Computed values

amorphous La2Hf2O7, reaction Hf-O + NH3 → Hf-NH2 + H-O of one molecule with one Hf-O bond, at one 1.99 Å bond picked for a low product, with the attacked Hf bonded to 5 O, and the leaving O to 2 Hf and 2 La at angles of 95°, 124° and 127° to the bond by PBE0-D3(BJ) on r2SCAN+rVV10 geometries (remark: a learned potential made the glass; the attacked bond doesn't fully break) => computed product-state energy gap of the cell at the Gamma point 5.96 eV
amorphous HfAl2O5, reaction Hf-O + H2 → Hf-H + H-O of one molecule with one Hf-O bond, at one 2.07 Å bond picked for a low product, with the attacked Hf bonded to 7 O, and the leaving O to 2 Al and 1 Hf at angles of 103° and 104° to the bond by PBE0-D3(BJ) on r2SCAN+rVV10 geometries (remark: a learned potential made the glass; the attacked bond doesn't fully break) => computed product-state energy gap of the cell at the Gamma point 6.26 eV
amorphous ZrO2 network, reaction Zr-O + H2S → Zr-SH + H-O of one molecule with one Zr-O bond, for one 2.01 Å Zr–O bond chosen for its low-energy transition state, attacked Zr coordinated by 6 O, leaving O by 3 Zr, Zr–O–Zr angles 99° and 151° to that bond by PBE0-D3(BJ) on r2SCAN+rVV10 geometries (remark: a learned potential made the glass; the attacked bond doesn't fully break) => computed product-state energy gap of the cell at the Gamma point 5.66 eV
amorphous Ta3N5 network, reaction Ta-N + HBr → Ta-Br + H-N of one molecule with one Ta-N bond, one typical site: 2.12 Å bond, attacked Ta with 6 N neighbors, leaving N with 4 Ta neighbors, angles to the bond 88°, 99° and 171° by PBE0-D3(BJ) on r2SCAN+rVV10 geometries (remark: a learned potential made the glass) => computed band gap at Γ of the host cell before the molecule is added 2.97 eV, computed E_g(Γ) of the cell in the reactant complex 2.97 eV, computed product-state energy gap of the cell at the Gamma point 2.91 eV
amorphous GeSe2 network, reaction Ge-Se + HBr → Ge-Br + H-Se of one molecule with one Ge-Se bond, at one 2.51 Å bond picked as typical, with the attacked Ge bonded to 3 Se and 1 Ge, and the leaving Se to 3 Ge at angles of 105° and 111° to the bond by PBE0-D3(BJ) on r2SCAN+rVV10 geometries (remark: a learned potential made the glass; the highest of 2 saddles; a higher saddle may lie on the way) => computed zone-center band gap of the transition-state supercell 2.28 eV
amorphous InGaZnO4 network, reaction Ga-O + NH3 → Ga-NH2 + H-O of one molecule with one Ga-O bond, at a 1.84 Å scissile bond chosen as representative, where the attacked gallium has 4 O ligands and the leaving oxygen binds 2 Ga and 1 Zn at 111° and 113° to the bond by r2SCAN+rVV10 (remark: a learned potential made the glass; the attacked bond doesn't fully break) => computed zone-center band gap of the transition-state supercell 1.03 eV, computed product-state energy gap of the cell at the Gamma point 1.06 eV
amorphous As2Se3 network, reaction As-Se + H2 → As-H + H-Se of one molecule with one As-Se bond, for cleavage of one 2.67 Å bond selected for a low transition-state energy, where the attacked As has 3 Se neighbors and the departing Se has 2 As neighbors, with an As–Se–As angle of 108° by PBE0-D3(BJ) on r2SCAN+rVV10 geometries (remark: a learned potential made the glass) => computed band gap at Γ of the host cell before the molecule is added 2.72 eV, computed E_g(Γ) of the cell in the reactant complex 2.71 eV, computed zone-center band gap of the transition-state supercell 2.61 eV, computed product-state energy gap of the cell at the Gamma point 2.72 eV
amorphous Zn2SiO4 network, reaction Zn-O + HCl → Zn-Cl + H-O of one molecule with one Zn-O bond, one representative scissile bond (1.95 Å), attacked Zn centre bound to 4 O, leaving-group O bound to 1 Si and 2 Zn at 109° and 135° to the scissile bond by PBE0-D3(BJ) on r2SCAN+rVV10 geometries (remark: a learned potential made the glass; the molecule falls apart with no barrier) => computed product-state energy gap of the cell at the Gamma point 4.83 eV